DFT results

[HSE06] monoclinic Cu₂CdSnSe₂S₂ (C2), Sb at the Sn position (SbSn): charge-state transition level (+/0) referenced to the VBM = 0.61 eV, charge-state transition level (+/0) under the CBM = 0.25 eV
[r²SCAN+rVV10] SrLaAuSe3 (P21/m), 197Au Mössbauer spectrum: Au quadrupole splitting = 2.18 mm/s, principal EFG component Vzz at the Au site = 20.2 ×10²¹ V/m², EFG asymmetry parameter η at the Au site = 0.32
[r²SCAN] monoclinic Ca₃La₄Co₂ (C2/m): mean atomic volume = 36 Å^3/atom
[r²SCAN with hybrid band edges] amorphous Ti₀.₉Sc₀.₁O₁.₉₅ deposited on GaN (remark: a learned potential made the glass; this method failed a lab check: barrier for electrons): electron barrier height = 0.66 eV
[r²SCAN] Ca3IrGa3Ge2 (P-62m), 193Ir Mössbauer spectrum: Ir quadrupole splitting = -1.75 mm/s, principal EFG component Vzz at the Ir site = -11.4 ×10²¹ V/m², EFG asymmetry parameter η at the Ir site = 0.00
[r²SCAN+SOC] cubic HfCoNiSn (F-43m): orbital magnetic moment of hafnium with spins along [1 −1 1] = 0.000 Bohr magnetons, orbital magnetic moment of hafnium with spins along [110] = 0.004 Bohr magnetons
[r²SCAN+SOC] rhombohedral ZrTi₂Co₉ (R-3m): local orbital moment on Zr for spin quantisation along the c axis = -0.024 Bohr magnetons, local orbital moment on Ti for spin quantisation along the c axis = -0.030 Bohr magnetons, local orbital moment on Zr for spin quantisation along the a axis = -0.025 Bohr magnetons, local orbital moment on Ti for spin quantisation along the a axis = -0.034 Bohr magnetons
[r²SCAN] monoclinic Ba₃Au₂In₄ (C2/m): principal EFG component Vzz at the Au site = 38.6 ×10²¹ V/m², EFG asymmetry parameter η at the Au site = 0.13, abs(CQ) for Au = 511 MHz, highest Au NQR frequency = 256 MHz
[r²SCAN+SOC] tetragonal Co₂RhGa₄ (I4/mmm): magnetocrystalline anisotropy constant = -0.35 MJ/m³, magnetocrystalline anisotropy energy = -0.11 meV per magnetic atom
[r²SCAN] cubic TiFeIrSn (F-43m), recoil-free γ-ray resonance absorption by iridium-193: Ir quadrupole splitting = -0.15 mm/s, principal EFG component Vzz at the Ir site = -0.96 ×10²¹ V/m², EFG asymmetry parameter η at the Ir site = 0.00
[r²SCAN+rVV10] monoclinic AgCdAlTe₃ (Cm): rms displacement u_rms of Ag along [100] at T = 298 K = 0.177 angstrom, u_rms(Ag) along b at 298 K = 0.185 angstrom, 298 K rms displacement ⟨u_c²⟩^(1/2) of silver atoms = 0.176 angstrom, rms displacement u_rms of Cd along [100] at T = 298 K = 0.155 angstrom, u_rms(Cd) along b at 298 K = 0.157 angstrom, 298 K rms displacement ⟨u_c²⟩^(1/2) of cadmium atoms = 0.152 angstrom
[r²SCAN shifted to the HSE06 gap] triclinic Na₃GdF₇ (P1): threshold energy for direct absorption of 10 per micrometer = 2.56 eV, photovoltaic efficiency limit of a 0.5 μm film from direct optical transitions = 11.5 %
[r²SCAN+rVV10] Mn₀.₇₅Mg₀.₂₅Se (P6₃mc), random solid solution: ΔE_mix = 5.6 meV/atom, ΔH_mix/[x(1 − x)] = 0.060 eV per shared site, net spin magnetic moment per atom = 0.00 μ_B/atom
[r²SCAN] SrCrTeO6 (P312): 298 K rms displacement ⟨u_c²⟩^(1/2) of oxygen atoms = 0.093 angstrom, rms displacement of O perpendicular to c at 298 K = 0.088 angstrom
[r²SCAN+SOC] orthorhombic YFe₂Ga (Pmma): local orbital moment on Y for spin quantisation along the c axis = -0.004 Bohr magnetons, local orbital moment on Ga for spin quantisation along the c axis = 0.000 Bohr magnetons, local orbital moment on Y for spin quantisation along the a axis = -0.005 Bohr magnetons, local orbital moment on Ga for spin quantisation along the a axis = -0.003 Bohr magnetons
[r²SCAN] monoclinic Mg₈IrAg₂ (C2/m), recoil-free γ-ray resonance absorption by iridium-193: Ir quadrupole splitting = -1.06 mm/s, principal EFG component Vzz at the Ir site = -6.74 ×10²¹ V/m², EFG asymmetry parameter η at the Ir site = 0.31
[r²SCAN+rVV10] Rb2Hg2PdCl8 (C2/m): principal EFG component Vzz at the Hg site = -49.5 ×10²¹ V/m², EFG asymmetry parameter η at the Hg site = 0.32
[r²SCAN] orthorhombic Ba₄MgGa₃ (Pmm2): dNN(Ga–Ga) = 2.64 angstrom, shortest Mg–Ga bond length = 2.64 angstrom, shortest Ba–Ga bond length = 3.39 angstrom
[r²SCAN+rVV10] trigonal Ir(SH)Se (P3m1): principal EFG component Vzz at the Ir site = 13.3 ×10²¹ V/m², EFG asymmetry parameter η at the Ir site = 0.00, abs(CQ) for Ir = 263 MHz, highest Ir NQR frequency = 132 MHz
[r²SCAN] rhombohedral Y₃Pd₈Au (R3m): principal EFG component Vzz at the Au site = -2.28 ×10²¹ V/m², EFG asymmetry parameter η at the Au site = 0.00, abs(CQ) for Au = 30.2 MHz, highest Au NQR frequency = 15.1 MHz
[r²SCAN with HSE06 band edges] SrCu2GeSe4 (Ama2), Cu on Sr's site, in the growth that favours it most: formation energy for EF in the middle of the band gap = 0.87 eV
[r²SCAN] Mg4P6N12Te (I-43m), at 600 K: 50% quantile of the κL-weighted phonon frequency distribution for a 100 nm grain size = 138 cm^-1, 90% quantile of the κL-weighted phonon frequency distribution for a 100 nm grain size = 432 cm^-1
[HSE06+SOC] monoclinic Ca₂BiGaO₆ (P2₁/c), p-type carriers: Seebeck coefficient S at T = 300 K and doping concentration 1e+18 cm⁻³ = 770 μV/K, Seebeck coefficient S at T = 300 K and doping concentration 1e+19 cm⁻³ = 572 μV/K, Seebeck coefficient S at T = 300 K and doping concentration 1e+20 cm⁻³ = 375 μV/K, Seebeck coefficient S at T = 300 K and doping concentration 1e+21 cm⁻³ = 191 μV/K
[r²SCAN with HSE06 band edges] monoclinic Ca₄SiN₄ (P2₁/c), S at the N position (SN), site 4e at 0.4 0.53 0.6, in the growth that favours it most (remark: further charges may be stable): formation energy for EF in the middle of the band gap = 1.03 eV